First-principles data

Within PET-OMAD-S (machine-learned potential), Ir₂CuAl [P4/mmm] (remark: without LO-TO splitting) is found to have a highest-frequency Γ mode without LO–TO splitting of 317 cm-1.

Ti₂Rh [I4/mmm] was studied in HISS (remark: without LO-TO splitting), where its highest-frequency Γ mode without LO–TO splitting equals 385 cm-1.

CdZnSi2SbP3 [P1] (at 8 GPa) was studied in r²SCAN (remark: without LO-TO splitting), where its highest-frequency Γ mode without LO–TO splitting equals 529 cm-1.

SrMo2Si2C [P4/mmm] (+3.6% shear strain between [100] and [001]) was studied in r²SCAN (remark: without LO-TO splitting), where its highest-frequency Γ mode without LO–TO splitting equals 540 cm-1.

Within N12, B₃PAsSb [P3m1] (at 4 GPa) (remark: without LO-TO splitting) is found to have a highest-frequency Γ mode without LO–TO splitting of 801 cm-1.

PbSc₂GeO₆ [R3] was studied in PBEsol (remark: without LO-TO splitting), where its highest-frequency Γ mode without LO–TO splitting equals 674 cm-1.

Within r2SCAN+rVV10, HfSn4Se10 [P-3m1] (remark: without LO-TO splitting) is found to have a highest-frequency Γ mode without LO–TO splitting of 262 cm-1.

Within rVV10, HfSn2S6 [R-3] (at 2 GPa) (remark: without LO-TO splitting) is found to have a highest-frequency Γ mode without LO–TO splitting of 322 cm-1.

TiIrRhAl [I-4m2] was studied in r²SCAN (remark: without LO-TO splitting), where its highest-frequency Γ mode without LO–TO splitting equals 337 cm-1.

Within PBEsol, NbCo₄Al [F-43m] (-1.5% uniaxial strain along [001]) (remark: without LO-TO splitting) is found to have a highest-frequency Γ mode without LO–TO splitting of 412 cm-1.

Within PBEsol, CsMgAgS₂ [Cmme] (+3% biaxial strain in the (010) plane, other dimensions held) (remark: without LO-TO splitting) is found to have a highest-frequency Γ mode without LO–TO splitting of 364 cm-1.

SrAgIn [Imm2] (-2.25% biaxial strain in the (001) plane) was studied in PBEsol (remark: without LO-TO splitting), where its highest-frequency Γ mode without LO–TO splitting equals 144 cm-1.